r2SCAN+rVV10 run on CaMnSe2 in I41/amd finished: net spin moment = 0.00 μB per atom
PBE run on AgPt₂Zn in P4/mmm, -3% isotropic strain within the (001) plane finished: volume = 15.4 Å³ per atom
LDA run on BaO₂₀Sr in P422, ε = +2% along [110], all other strain components zero finished: DOS near EF (about ±0.4 eV) = 0.606 states/eV per atom
r2SCAN run on Te in C2/m (remark: doubtful: the k-mesh, or the interpolation on it, may be too coarse) finished: DOS near EF (about ±0.2 eV) = 0.150 states/eV per atom
PBEsol run on GeSi3 in C2, -1.5% biaxial strain in the (001) plane finished: min. optical phonon freq. at Γ (imag. as negative) = 83.07 1/cm
PBE run on TiMoN2 in P63/mmc, -1% biaxial strain in the (0001) plane (remark: without LO-TO splitting) finished: highest Γ-point phonon frequency = 604 1/cm
PBE run on Ba2TiSnO6 in P4mm, +0.5% biaxial strain in the (001) plane finished: volume = 14.1 Å³ per atom
LDA run on Mo₂W in P-3m1, -2.4% uniaxial strain parallel to [0001] finished: DOS near EF (about ±0.2 eV) = 0.546 states/eV per atom, average Fermi velocity = 7.660 10⁵ m/s
LDA run on CdCu₂O₆Pb₃ in P4mm, same cell size and shape as CdSn₃Cu₂O₆ finished: DOS near EF (about ±0.4 eV) = 0.237 states/eV per atom, degree of spin polarisation around EF = -4.69 %
PBEsol run on AgGdSSe in I4₁md finished: maximum spin magnetic moment on a single atom = 6.745 μB
HSE03 run on SiS2-type beryllium chloride, +3.6% isotropic strain within the (001) plane finished: calculated energy band gap = 7.65 eV
PBEsol run on LiMgPtSn in F-43m (remark: without LO-TO splitting) finished: highest Γ-point phonon frequency = 346 1/cm
MACE-MPA-0 (machine-learned potential) run on Ge₄Hf₃Ti in Cmmm finished: Voigt–Reuss–Hill shear modulus = 47.37 GPa, VRH-averaged elastic modulus E = 122.7 GPa, ν (Hill average) = 0.295, polycrystalline longitudinal sound velocity = 4.149 km s⁻¹, shear sound speed (polycrystalline) = 2.236 km s⁻¹, θD from elastic constants = 277.8 K
PBEsol run on Ag2Cu3NiSn2 in Amm2, +2% biaxial strain in the (001) plane finished: volume = 15.3 Å³ per atom
PET-MAD-S 1.6 (machine-learned potential) run on CaY in Pm-3m (remark: without LO-TO splitting) finished: highest Γ-point phonon frequency = 174 1/cm
rSCAN run on Mo₅W₃ in Cmm2 (remark: doubtful: it includes the strain energy of another functional's geometry) finished: ΔHf = 0.01 eV/atom
PBEsol run on S₂Se₂SnZr, ultrathin sheet, strained +1% along both in-plane axes finished: calculated energy band gap = 0.00 eV
GW (G₀W₀@PBE) run on pyrite-type ruthenium diselenide (remark: doubtful: the gap is so narrow that the bands may be crossed or inverted) finished: calculated lowest direct band-gap energy E_dir = 0.299 eV
PBE run on Bi₂O₆PbSn in R-3 (remark: without LO-TO splitting) finished: highest Γ-point phonon frequency = 560 1/cm
PBE run on BiSbSe3, sheet finished: ionization energy = 5.73 eV
SevenNet-0 (machine-learned potential) run on Ta2AsP in P-6m2 finished: volume = 16.7 Å³ per atom
PET-OMAD-S (machine-learned potential) run on Li₃PS₂Se₂ in P-42m, Cmm2 ordering, 57% unlike pairs (remark: doubtful: the cells may differ in a second way, such as a distortion that only some of them made, so their differences needn't come from the stated change) finished: volume = 20.7 Å³ per atom
WC run on Zr2MoNb2N5 in R3m finished: volume = 11.0 Å³ per atom
CHGNet 0.3.0 (machine-learned potential) run on NbO₈Ti₂W in Immm, +1.5% uniaxial strain parallel to [100] finished: strain energy = 1.167 meV atom⁻¹, uniaxial tensile stress (negative in compression) = 2.204 GPa